Calculated properties

Q: What does r2SCAN give for Pd7 Se4 (P21212) (evaluated at temperature T = 300 K)?
A: The phonon frequency below which 50% of the heat is carried for a grain size of 100 nm is 41 cm^-1 and the phonon frequency below which 90% of the heat is carried for a grain size of 100 nm is 126 cm^-1.

Task: estimate the r2SCAN result for O4 Ru1 Sr1 (I41/a) (evaluated at temperature T = 300 K).
Answer: phonon frequency below which 50% of the heat is carried for a grain size of 100 nm 65 cm^-1 and phonon frequency below which 90% of the heat is carried for a grain size of 100 nm 236 cm^-1

Task: estimate the r²SCAN+rVV10 result for In2 S5 (Cc) (evaluated at temperature T = 300 K).
Answer: phonon frequency below which 50% of the heat is carried for a grain size of 100 nm 46 cm^-1 and phonon frequency below which 90% of the heat is carried for a grain size of 100 nm 124 cm^-1

Task: estimate the r2SCAN result for H4 Na2 Pt1 (I4/mmm) (evaluated at temperature T = 300 K).
Answer: phonon frequency below which 50% of the heat is carried for a grain size of 100 nm 53 cm^-1 and phonon frequency below which 90% of the heat is carried for a grain size of 100 nm 152 cm^-1

Task: estimate the r2SCAN result for Mo1 O3 (Pna21) (evaluated at temperature T = 300 K).
Answer: phonon frequency below which 50% of the heat is carried for a grain size of 100 nm 109 cm^-1 and phonon frequency below which 90% of the heat is carried for a grain size of 100 nm 615 cm^-1

Task: estimate the r²SCAN+U result for Bi1 Ni1 O3 (R3) (evaluated at temperature T = 600 K).
Answer: phonon frequency below which 50% of the heat is carried for a grain size of 100 nm 53 cm^-1 and phonon frequency below which 90% of the heat is carried for a grain size of 100 nm 125 cm^-1

Q: What does r2SCAN give for Co1 P1 S1 (Pbca) (evaluated at temperature T = 300 K)?
A: The phonon frequency below which 50% of the heat is carried for a grain size of 100 nm is 166 cm^-1 and the phonon frequency below which 90% of the heat is carried for a grain size of 100 nm is 272 cm^-1.

Task: estimate the r²SCAN+rVV10 result for Al1 In1 S3 (Cmc21) (evaluated at temperature T = 300 K).
Answer: phonon frequency below which 50% of the heat is carried for a grain size of 100 nm 72 cm^-1 and phonon frequency below which 90% of the heat is carried for a grain size of 100 nm 159 cm^-1